DFT results

According to DD-PBE0 on HSE06 geometries, tungsten on the aluminum site (WAl) in wurtzite aluminum nitride (charge 0, spin 3/2, about Cs symmetry, nucleus: Al with 4 N at 1.87 to 1.90 Å, 3.18 Å from the atom with the most spin, mean of 2 alike) (remark: the ground state is unsure) has an aluminum-27 nuclear quadrupole coupling eQV_zz/h of -2.52 MHz and a local spin population from Voronoi analysis of 0.015 electrons.